Q: What does r2SCAN meta-GGA give for an H atom (of a hydroxyl; nearest O at 0.968 and 2.18 Å; its O has Zn at 1.98 Å (which has 4 O), Ga at 2.03 Å (5 O)) at interstitial H (charge +1; as a hydroxyl; nearest metals Zn at 2.3 Å, Ga at 2.4 Å, Zn at 2.8 Å, Ga at 3.0 Å and Ga at 3.1 Å) in a-GaZnO (Ga:Zn = 2:1) (remark: such values missed their lab check, which had only other elements; a learned potential made the glass)?
A: The ²H C_Q is 0.292 MHz and the quadrupole asymmetry parameter η is 0.04.

Q: What does r2SCAN meta-GGA give for an O atom (bonded to 2 Ga and 1 Zn; 3.02 Å from the defect) (the higher in coupling of 2 such) at an O vacancy holding two H (charge 0; as two H on metals; the missing O was bonded to 2 Ga and 1 Zn; nearest metals Ga at 1.8 Å, Ga at 2.1 Å, Zn at 2.1 Å, Ga at 3.5 Å and Zn at 3.7 Å) in amorphous Ga-Zn oxide (Ga:Zn = 1:1) (remark: such values missed their lab check; a learned potential made the glass)?
A: The nuclear quadrupole coupling constant C_Q of ¹⁷O is 6.45 MHz and the quadrupole asymmetry parameter η is 0.29.

Q: What does RPBE on r²SCAN geometries give for In impurity in iridium oxide IrO₂ [P4₂/mnm, No. 136] (rich limits set by the pure elements or spontaneous vacancies, ignoring other compounds) (remark: not checked against measurements; this route is in doubt)?
A: The equilibrium interstitial diffusion activation energy Q in the Ir-rich limit, measured from its lowest-energy site is 5.97 eV and the equilibrium interstitial diffusion activation energy Q in the O-rich limit, measured from its lowest-energy site is 7.79 eV.

Task: estimate the HSE06 hybrid DFT result for the Mg_{Si}-P_{C} associate in 4H-SiC (on the quasi-cubic site of C and the quasi-cubic site of Si, net spin 1 μB at charge 0 and 0 μB at charge -1) (remark: such values missed their lab check).
Answer: E_rel (q = 0, from the q = -1 geometry) 0.35 eV, electron–phonon coupling strength (Huang–Rhys factor) in charge state 0, from the geometry of charge state -1 5.6, effective phonon energy ħΩ in charge state 0, along the 0/-1 configuration coordinate 55 meV, E_rel (q = -1, from the q = 0 geometry) 0.41 eV, electron–phonon coupling strength (Huang–Rhys factor) in charge state -1, from the geometry of charge state 0 6.1 and effective phonon energy ħΩ in charge state -1, along the 0/-1 configuration coordinate 60 meV

Q: What does DD-PBE0 on HSE06 geometries give for the point defect Bi_{In} in bixbyite In₂O₃ [Ia-3, No. 206] (charge +1, spin 1/2, on the In site with 6 O at a mean 2.19 Å, about C2 symmetry, nucleus: In with 6 O at 2.12 to 2.26 Å, 3.42 Å from the atom with the most spin, mean of 2 alike)?
A: The Voronoi spin population of the atom is -0.001 electrons.

Task: estimate the HSE06 hybrid DFT result for gallium vacancy in the vicinity of the interface between a pseudomorphic In₀.₅Ga₀.₅As layer and InP(001) (2.3 Å into the In0.5Ga0.5As from interface 1, at a site bonded to 4 As) (remark: one site in one model; one charge is only metastable; this method missed its lab check).
Answer: trap energy ET − EV for the -2/-3 transition, with respect to the In₀.₅Ga₀.₅As valence band 0.56 eV, depth of the (-2/-3) level below the In₀.₅Ga₀.₅As conduction band minimum -0.05 eV, trap energy ET − EV for the -2/-3 transition, with respect to the InP valence band 1.03 eV and depth of the (-2/-3) level below the InP conduction band minimum 0.29 eV

Task: estimate the HSE06 on r²SCAN geometries result for the 14 Ga atoms in amorphous In-Ga-Zn oxide (In:Ga:Zn = 3:1:1) (defect-free, quenched sample 6) (remark: such values missed their lab check; a learned potential made the glass).
Answer: mean absolute ⁷¹Ga NQCC (C_Q) over all Ga nuclei 16.4 MHz, ⁷¹Ga QCC C_Q (mean magnitude over the 10 atoms with oxygen coordination number 4) 16.7 MHz and ⁷¹Ga QCC C_Q (mean magnitude over the 4 atoms with oxygen coordination number 5) 15.8 MHz

Q: What does ωB97X-D3(BJ) give for the gas-phase addition W((CH3)3CN)2(N(CH3)2)2 + NH3 → W((CH3)3CNH)((CH3)3CN)(N(CH3)2)2(NH2)?
A: The ΔS_rxn at 298 K and 1 bar is -187.2 J/(mol K) and the zero-point energy correction to the reaction enthalpy is 16.0 kJ mol⁻¹.

Q: What does rev-vdW-DF2 give for O(ads) on the Rh (100) facet (the most weakly bound atom of an adsorbed layer of 5.2 O atoms/nm² (3 per cell), with the others left on the surface, most stable site)?
A: The perpendicular height of oxygen measured from the outermost atoms of the clean surface is 1.33 Å, the shortest d(O–Rh) is 1.88 Å, the minimum separation between this O and the remaining O adatoms is 2.94 Å and the partial charge on O from Bader analysis is -0.67 e.

Task: estimate the r2SCAN meta-GGA result for the S_{As}-Hᵢ associate in CuAu-I ordered In₀.₅Ga₀.₅As (In and Ga in alternate (001) planes (the real alloy is mostly random), charge 0, Cs symmetry, local vibrational mode: the 2nd highest of 5, a bend or wag of H across its bond to Ga).
Answer: ν_harm 786 1/cm, harmonic mode frequency ω (64-site supercell, Brillouin zone sampled at one point) 785 1/cm and harmonic wavenumber with deuterium substituted for the hydrogen atom of the defect 558 1/cm

Task: estimate the HSE06 hybrid DFT result for the V_{Se}-V_{Se} associate in sphalerite ZnSe (in its lowest form at each charge) (remark: the pair may not be bound; not checked against measurements).
Answer: lowest eigenvalue of the elastic dipole tensor in charge state +4, with the Fermi level at the VBM (positive for lattice expansion) 21.6 eV, intermediate principal double-force moment of the defect (elastic dipole, positive = expansive), charge +4, Fermi level at the top of the valence band 22.6 eV and maximum principal elastic dipole, charge +4, EF − E_VBM = 0 (positive for expansion) 23.0 eV

Q: What does r²SCAN+rVV10 on rescaled PBEsol geometries give for the Al solute atom at the (111) surface of Co [Fm-3m, No. 225] (unreconstructed, with the B step (close-packed, with a triangular microfacet), on the vicinal (332) surface with terraces 11.3 Å wide, one Al per 7.3 Å of step, relative to Al in place of a top-layer Co atom in the terrace's middle) (remark: not checked against measurements)?
A: The site energy for substitution of a step-edge Co atom is -0.17 eV, the relative energy of the solute on a first-layer Co lattice site at the base of the step is 0.49 eV, the relative energy of the step-bound adatom configuration (additional Co atom taken at the bulk energy per atom) is 0.23 eV and the site energy as a terrace adatom (extra Co atom referenced to the bulk) is 1.01 eV.

Task: estimate the DD-PBE0 on HSE06 geometries result for the point defect Os_{Ti} in antiferrodistortive SrTiO₃ (charge +1, spin 3/2, about C1 symmetry, nucleus: O with 1 Os at 1.93 Å, 1 Ti at 2.05 Å and 2 Sr at 2.66 to 2.76 Å, 1.93 Å from the atom with the most spin, mean of 2 alike) (remark: some of the distortion may be the host's own).
Answer: ¹⁷O A_iso -2.33 MHz, electron–nuclear dipolar coupling constant T for ¹⁷O (A∥ = A_iso + 2T) 4.36 MHz, CQ(¹⁷O) -3.99 MHz and Voronoi spin population of the atom 0.164 electrons

Task: estimate the HSE06 on r²SCAN geometries result for a Zn atom (bonded to 4 O; 3.96 Å from the defect) at an O vacancy (charge +2; the missing O was bonded to 1 Ga and 3 Zn; nearest metals Zn at 2.5 Å, Zn at 2.7 Å, Zn at 2.8 Å, Zn at 2.9 Å and Ga at 3.0 Å) in a-GaZnO (Ga:Zn = 1:2) (remark: such values missed their lab check; a learned potential made the glass; includes a lasting rearrangement of the glass).
Answer: ⁶⁷Zn NMR quadrupolar coupling parameter C_Q -19.2 MHz

Task: estimate the DFT (PBEsol) result for the 8-formula-unit PbTiO₃ perovskite supercell with 4 Zr substituted for Ti (one quasi-random cell, stress-free, space group Cc) (remark: not checked against measurements).
Answer: lowest non-acoustic phonon frequency at the gamma point (40-atom cell, LO-TO splitting omitted) 33 1/cm and highest optical phonon frequency at q = 0 (40-atom cell, no non-analytical correction) 794 1/cm

Q: What does r2SCAN meta-GGA give for an O atom (bonded to 1 In, 1 Ga and 2 Zn; 2.65 Å from the defect) at an O vacancy with one H 2.4 Å away (charge -1; as H on metal; the missing O was bonded to 2 Ga and 1 Zn; the metals nearest to the vacant site are Zn at 1.4 Å, Ga at 1.4 Å, Ga at 2.0 Å, Zn at 3.4 Å and Zn at 3.7 Å) in a-InGaZnO₄ obtained at a quenching rate of 3 K ps⁻¹ (remark: not checked against measurements; a learned potential made the glass; it may ionize in a larger cell; metals trap two of the electrons, and in HSE06 such forms are almost never as stable as charge +1; without the cell's charged background, about 0.2 eV higher per unit of positive charge; with the core hole its sign may differ)?
A: The initial-state chemical shift of the O 1s binding energy from its mean in the defect-free film is 0.11 eV and the O 1s binding energy shift in the initial-state approximation, relative to the same atom without the defect is 0.38 eV.

Q: What does RPBE on r²SCAN geometries give for an additional magnesium atom in the amorphous TaB₂ matrix (relaxed from the largest voids, mean over sites) (remark: not checked against measurements; a learned potential made the glass)?
A: The solution energy relative to bulk Mg is 1.36 eV.

Q: What does B2GP-PLYP-D3(BJ)//ωB97X-D3(BJ) give for the gas-phase ion-pair formation e⁻ + Zr(NMe2)3(OSiH3) → Zr(NMe2)3⁺ + SiH3O⁻ + e⁻ (remark: not checked against measurements)?
A: The Eth (thermochemical, 0 K) is 7.87 eV.

Task: estimate the RPBE ΔSCF on r²SCAN+rVV10 geometries result for a Ru atom (in C8H10O2Ru; bonded to 6 C, and to 3 Ta of the surface) of the adsorbed product of the step Ru(dmbd)(CO)3 → Ru(dmbd)(CO)2* + CO* (dmbd = 2,3-dimethylbutadiene) on bare Ta(110) (coverage 0.81 per nm²) (remark: its lab check passed, but had no case like this; its calibration, in a metal, may not carry over; the product may have lower forms; less sure for a transition metal in a compound).
Answer: Ru 3d5/2 BE (vs. EF, one-point calibration to experiment) 280.04 eV

Task: estimate the RPBE result for N migration along the hcp Ru (11-24)[1-100] symmetric tilt GB (remark: the same calculation in r2SCAN missed its lab check).
Answer: energy of the segregated solute minus that at its most stable site in bulk Ru -1.66 eV

Q: What does r²SCAN+rVV10 with HSE06 band edges give for the point defect Ni_{Mg} in ordered Mg₀.₅Zn₀.₅Se [P-4m2, No. 115] (an ordered alloy) (remark: such peaks were too low in GaN; this method missed its lab check on levels)?
A: The peak emission energy Eem for hole capture at charge -1 (if radiative) is 2.04 eV.

Task: estimate the LDA on r²SCAN+rVV10 geometries result for a free-standing (100)-cut membrane of rutile-structured TiO₂ (P42/mnm) comprising 6 cationic layers (2×2 cell, with 1 × (3 O replaced by 2 N) on each face per 54 Å² cell) (remark: not checked against measurements; these methods wrongly put other TiO2 phases below rutile).
Answer: energy above bulk rutile (P42/mnm) plus free NH₃ and H₂O at 0 K 709.7 meV per cation

Q: What does r²SCAN+rVV10 give for an N atom (bonded to 2 C and Hf; one of 3 alike) of intact adsorbed Hf(NMe2)4 on AlN(10-10), with one F on each top Al and one H on each top N (coverage 1.08 per nm²)?
A: The nitrogen–carbon bond length is 1.45 Å, the nitrogen–hafnium bond length is 2.03 Å and the vertical position with respect to the top non-H surface atom prior to adsorption is 3.3 Å.

Task: estimate the r2SCAN meta-GGA result for amorphous Ga₂O₃ containing an O_i defect (at a site where it rests at charge 0 as a peroxide ion, with O bonded to Ga at 1.93 Å, Ga at 1.95 Å, and O bonded to Ga at 1.93 Å) (remark: a learned potential made the glass; not checked against measurements, and a related check on crystals missed; a single hole may be bound too weakly; one site in one model; includes a lasting rearrangement of the glass).
Answer: (0/−) level's depth below the conduction band minimum 1.13 eV, (−/2−) level's depth below the conduction band minimum 1.57 eV and (−/2−) level relative to the valence band maximum 0.93 eV